First-principles data

Calculations on HfMoN<sub>2</sub>(11-20) surface (space group No. 187) (5.9-Å-thick slab) with vdW-DF-C09 (remark: doubtful: it includes the strain energy of another functional's geometry) yield a surface formation energy of 2.24 J/m^2.
Calculations on CrFeAs(100) surface (space group No. 129) (7.1-Å-thick slab) with MACE-MPA-0 (machine-learned potential) yield a surface formation energy of 1.38 J/m^2.
Calculations on the (100) surface of NaBiS2 (space group Fdd2) (6.1 Å film) with PET-OMAD-S (machine-learned potential) yield a surface formation energy of 0.69 J/m^2.
Calculations on the (010) surface of Hf5NbC6 (space group C2/m) (4.9 Å film) with PBE yield a surface formation energy of 3.60 J/m^2.
Calculations on wurtzite CdSe(10-10) surface (space group No. 186) (7.6-Å-thick slab) with PBE+D3(BJ) (remark: doubtful: it includes the strain energy of another functional's geometry) yield a surface formation energy of 0.47 J/m^2.
With PBEsol, we obtain for CoAuSi<sub>2</sub>(010) surface (space group No. 31) (16.4-Å-thick slab) (remark: doubtful: it includes the strain energy of another functional's geometry) a surface formation energy of 1.48 J/m^2.
Calculations on InAl<sub>2</sub>AsSb<sub>2</sub>(100) surface (space group No. 119) (4.3-Å-thick slab) with LDA yield a surface formation energy of 0.57 J/m^2.
With PBE, we obtain for CePdBi(110) surface (space group No. 216) (12.1-Å-thick slab) a surface formation energy of 0.91 J/m^2.
With MEAM (force field), we obtain for Co(111) surface (space group No. 225) (16.1-Å-thick slab) a surface formation energy of 2.09 J/m^2. Experiment gives Co (Fm-3m) a mean surface energy of 2.282 J/m² (high temperature, near melting point).
With LDA, we obtain for TiGeO<sub>4</sub>(001) surface (space group No. 88) (7.7-Å-thick slab) (remark: doubtful: it includes the strain energy of another functional's geometry) a surface formation energy of 1.02 J/m^2.
With PET-OMAD-S (machine-learned potential), we obtain for Cu<sub>2</sub>TlSe<sub>2</sub>(101) surface (space group No. 139) (3.7-Å-thick slab) a surface formation energy of 0.37 J/m^2.
Calculations on the (010) surface of LaYO3 (space group P21/m) (7.5 Å film) with MACE-MPA-0 (machine-learned potential) yield a surface formation energy of 1.07 J/m^2.
With PBEsol, we obtain for the (11-20) surface of In2PAs (space group R-3m) (7.8 Å film) a surface formation energy of 0.65 J/m^2.
Calculations on BaAlSi(11-20) surface (space group No. 187) (4.3-Å-thick slab) with LDA (remark: doubtful: it includes the strain energy of another functional's geometry) yield a surface formation energy of 0.95 J/m^2.
With PBEsol, we obtain for GaAlO<sub>3</sub>(0001) surface (space group No. 148) (4.4-Å-thick slab) a surface formation energy of 1.21 J/m^2.
Calculations on the (11-20) surface of TaNb3N4 (space group P-6m2) (6.0 Å film) with SevenNet-l3i5 (machine-learned potential) yield a surface formation energy of 1.80 J/m^2.
With PBE+D3(BJ), we obtain for LaTeF(100) surface (space group No. 129) (4.3-Å-thick slab) (remark: doubtful: it includes the strain energy of another functional's geometry) a surface formation energy of 0.59 J/m^2.
Calculations on the (001) surface of Ti2Ag (space group I4/mmm) (17.8 Å film) with LDA yield a surface formation energy of 3.04 J/m^2.
With PBEsol, we obtain for rh-In<sub>2</sub>O<sub>3</sub>(0001) surface (19.3-Å-thick slab) a surface formation energy of 1.21 J/m^2.
With SevenNet-l3i5 (machine-learned potential), we obtain for AgCuO<sub>2</sub>(010) surface (space group No. 12) (8.5-Å-thick slab) a surface formation energy of 1.15 J/m^2.
Calculations on In<sub>3</sub>P<sub>2</sub>As(100) surface (space group No. 119) (8.5-Å-thick slab) with LAK (remark: doubtful: it includes the strain energy of another functional's geometry) yield a surface formation energy of 0.67 J/m^2.
Calculations on ordered Mg<sub>0.5</sub>Cd<sub>0.5</sub>S(110) surface (space group No. 123) (8.0-Å-thick slab) with SevenNet-l3i5 (machine-learned potential) yield a surface formation energy of 0.28 J/m^2.
Calculations on L10 FePt(110) surface (7.6-Å-thick slab) with WC (remark: doubtful: it includes the strain energy of another functional's geometry) yield a surface formation energy of 2.53 J/m^2.
With SevenNet-0 (machine-learned potential), we obtain for CoNi<sub>4</sub>Al<sub>5</sub>(110) surface (space group No. 123) (8.0-Å-thick slab) a surface formation energy of 1.27 J/m^2.